Compound	Space group	System	Functional	Remark	Result	observed
GaInRbCsO4	I-4, tetragonal	at 6 GPa	DFT-PBEsol	-	atomic volume 16.7 A^3/atom	-
Pb2AlNbO6	Fm-3m	+1.2% shear strain between [001] and [110]	DFT-PBEsol	without LO-TO splitting	ω_max(Γ) 804 cm⁻¹	-
Sn2Au	Pnnm, orthorhombic	-	DFT-HSE06	without LO-TO splitting	ω_max(Γ) 169 cm⁻¹	-
ZrMg2O4	Imma, orthorhombic	-	r²SCAN+D3(BJ)	-	calculated lowest direct band-gap energy E_dir 4.422 eV	-
HfO2	Pbcn, orthorhombic	with the lattice vectors of TiO2	rev-vdW-DF2+U	-	calculated bandgap 4.61 eV	unstrained HfO2 (phase not stated): band gap = 5.9 eV
In6P5N	C222, orthorhombic	-	PET-MAD-S 1.6 (machine-learned potential)	without LO-TO splitting	ω_max(Γ) 456 cm⁻¹	-
RbCo2P2	I4/mmm	-	SevenNet-0 (machine-learned potential)	-	min. optical phonon freq. at Γ (imag. as negative) 58.32 cm⁻¹	-
IrNbTaTi	F-43m, cubic	-	WC	-	DOS near E_F (about ±0.2 eV) 0.748 states/eV per atom; mean Fermi velocity ⟨v_F⟩ 3.679 10⁵ m/s	-
GaTiSi	Cmcm, orthorhombic	at 12 GPa	DFT-HSE06	-	atomic volume 13.7 A^3/atom	-
NbO-type WN	-	(001) biaxial strain, ε = -1%	DFT-r2SCAN	-	intrinsic resistivity at 300 K 17.9 μΩ·cm	-
AlBP2	P-4m2, tetragonal	-	B3LYP	-	calculated lowest direct band-gap energy E_dir 2.251 eV	-
RuPdSi	F-43m	-	PET-OMAD-S (machine-learned potential)	without LO-TO splitting	ω_max(Γ) 368 cm⁻¹	-
MgHgO2	R-3m	at 16 GPa	MACE-MPA-0 (machine-learned potential)	-	atomic volume 12.1 A^3/atom	-
CaGeAs2	I-42d	-	DFT (LDA)	-	atomic volume 24.1 A^3/atom	-
PtPdGe	F-43m, cubic	-	DFT (LDA)	-	atomic volume 15.8 A^3/atom	-
Mg6TeS5	Pm, monoclinic	-	vdW-DF-cx	-	CBM effective mass 0.24 m₀	-
SnCs2BrCl3I2	Fmm2, orthorhombic	(100) biaxial strain, ε = +1%	SevenNet-0 (machine-learned potential)	-	atomic volume 41.0 A^3/atom	-
Ga2S2Te	Cc, monoclinic	uniaxial strain ∥ [100]: +1.5%	DFT-r2SCAN	-	atomic volume 26.3 A^3/atom	-
wurtzite GaN	-	(11-20) biaxial strain, ε = +2%	DFT-PBEsol	-	ε_s 11.0	unstrained GaN (P63mc): static permittivity = 9 (300 K)
Ga6P3NSb2	Cm, monoclinic	-	SevenNet-0 (machine-learned potential)	doubtful: the cell and its end members may not have kept one structure	mixing enthalpy with respect to Cm Ga3P2Sb and Cm Ga3N2Sb 52.63 meV atom⁻¹	-
MnHgBeSe3	Imm2, orthorhombic	with the lattice vectors of BeHgCdSe3	DFT-r2SCAN	-	net spin moment 0.83 Bohr magnetons per atom	-
GaAgGeO4	I-4, tetragonal	-	DFT-r2SCAN	without LO-TO splitting	ω_max(Γ) 847 cm⁻¹	-
CdCaH2O2F2	Pm, monoclinic	-	DFT-PBEsol	-	min. optical phonon freq. at Γ (imag. as negative) 79.94 cm⁻¹; ⟨ε_∞⟩ 2.793; n_∞ (orientational average) 1.671	-
ZrN	P63/mmc, hexagonal	-	DFT (LDA)	-	DOS near E_F (about ±0.2 eV) 0.259 states/eV per atom; mean Fermi velocity ⟨v_F⟩ 5.070 10⁵ m/s	-
Rh2Co3Ni	C2/m	+1% uniaxial strain along [001]	DFT-PBEsol	-	net spin moment 1.08 Bohr magnetons per atom	-
HgTi2I2Br2	C2/m, monoclinic	-	DFT-r2SCAN	-	min. optical phonon freq. at Γ (imag. as negative) 13.60 cm⁻¹	-
YScIn2N4	R-3m	-	DFT (LDA)	-	directional harmonic mean hole mass ⟨1/m_h*⟩⁻¹ 0.613 m₀	-
Sc4Y3N7	R3m	-	DFT-r2SCAN	without LO-TO splitting	ω_max(Γ) 626 cm⁻¹	-
NbCaB4	P6/mmm, hexagonal	-	DFT-PBEsol	-	intrinsic resistivity at 300 K 17.8 μΩ·cm	-
InTi3N	Cmmm, orthorhombic	-	MACE-MPA-0 (machine-learned potential)	-	formation energy from the elements -0.87 eV/atom	-
TiNbGe	I4/mmm, tetragonal	-	DFT-HSE06	-	formation energy from the elements -0.59 eV/atom	-
KRbSb2S4	C2, monoclinic	under biaxial strain of +1.6% in the (001) plane, other dimensions fixed	DFT-r2SCAN	without LO-TO splitting	ω_max(Γ) 338 cm⁻¹	-